gadolinium manganese oxide Gd2Mn2O7 (C2/m), -2.4% uniaxial strain along [100]
functional: PET-OMat-S (machine-learned potential)
V/N: 15.3 Å3/atom

titanium tungsten chromium nitride TiW2CrN2 (P4mm)
functional: optB88-vdW
remark: doubtful: it includes the strain energy of another functional's geometry
formation energy per atom: -0.91 eV atom⁻¹

In2CN2O2 (P63/mmc)
functional: DFT (PBEsol)
V/N: 12.5 Å3/atom

Ni-Cu compound Ni3Cu5 (P4mm), +2% uniaxial strain along [110], other dimensions held
functional: v2-sregTM
calculated band-gap energy: 0.00 eV